DFT results

formula; space group; case; method; depth of the valence band maximum below the vacuum level from DD-RSH-CAM [eV]; EA (DD-RSH-CAM) [eV]
Cu4AuSc5O10; R-3m; (10-110) surface; DD-RSH-CAM, with the vacuum from r²SCAN; 5.48; 1.49
NaAs4O6I(0001) surface; P6/mmm; -; DD-RSH-CAM, with the vacuum from r²SCAN+rVV10; 6.92; 2.40
Cs2Ba2Mg3(CO3)6; R-3; (0001) surface; DD-RSH-CAM, with the vacuum from r²SCAN+rVV10; 5.18; -2.97
Pb2LaO3I(001) surface; Pmma; -; DD-RSH-CAM, with the vacuum from r²SCAN+rVV10; 5.06; 1.38
VO(AsO4); C2; (010) surface; DD-RSH-CAM, with the vacuum from r²SCAN+rVV10; 10.97; 5.98